SSe$_{2}$Zn$_{3}$(11$\bar{2}$0) surface (P3m1, no. 156), 8.0 Å film
functional: HSE06@PBE
computed smallest direct gap: 2.992 eV

MnZn (Pm$\bar{3}$m, no. 221), neutral missing Mn atom (VMn), 32-atom cell
functional: DFT-PBEsol
mean outward shift of the defect site's first shell of neighbours: -0.131 Å
largest shift of a host atom: 0.131 Å

PtSe$_{4}$Sn, 2D sheet, under -2% of biaxial strain in its plane
functional: DFT-PBEsol
electron affinity: 4.61 eV

tungsten trioxide (WO$_{3}$) (P$\bar{4}$2$_{1}$m, no. 113), N incorporated on the O sublattice (NO) (next to 1 W), 8.33% N
functional: DFT-r2SCAN
lattice constant a: 7.650 Å
lattice constant c: 3.869 Å
mean distance from the doped site to its nearest neighbour: 1.914 Å
change in volume per atom: 0.939 %

MoPZr (P$\bar{6}$2m, no. 189)
functional: DFT-PBE
remark: doubtful
density of states within about 0.2 eV of the Fermi level: 0.389 states/eV per atom

As$_{4}$Ga$_{4}$ScTa$_{2}$Y (C222, no. 21), neutral missing As atom (VAs) (14-fold site), 24-atom cell, from the pure elements
functional: DFT-PBEsol
formation energy: 1.90 eV

Bi2ScSbS3Te3 (Cm)
functional: r²SCAN+rVV10
remark: doubtful
mean electron effective mass: 0.56 m_e

In4Sb3P (P-43m)
functional: DFT-PBE
volume: 33.4 Å³/atom

F$_{2}$NbS (P4/mmm, no. 123)
functional: DFT-r2SCAN
density of states within about 0.4 eV of the Fermi level: 0.464 states/eV per atom

BiGe$_{2}$SbTe$_{5}$ (Cm, no. 8)
functional: DFT-PBEsol
volume: 30.6 Å³/atom

Ba$_{2}$CaO$_{12}$PbTi$_{4}$ (I4mm, no. 107)
functional: optB88-vdW
remark: doubtful
hole mass (harmonic mean over directions): 1.628 m_e

titanium monosulfide (TiS) (P6$_{3}$/mmc, no. 194), (10$\bar{1}$0) surface, 5.6 Å film
functional: DFT-PBE
work function: 3.89 eV

GeO$_{8}$SnZr$_{2}$ (P2/m, no. 10)
functional: DFT-PBEsol
hole mass (harmonic mean over directions): 1.781 m_e
energy of mixing from Sn3GeO8 and Zr3GeO8 in the P2/m structure: 8.580 meV/atom

Ga4Se3S (P3m1)
functional: vdW-DF2
computed widest gap near the Fermi level: 0.804 eV
computed gap between filled and empty levels: 0.804 eV

NiAl (R-3m), (10-10) surface, 8.7 Å film
functional: r²SCAN+rVV10
surface energy: 1.82 J/m2

AlMg$_{6}$Sn (P$\bar{6}$m2, no. 187), In incorporated on the Mg sublattice (InMg) (site 2 of 2), 1 in 18
functional: DFT (LDA)
density of states within about 0.4 eV of the Fermi level: 0.429 states/eV per atom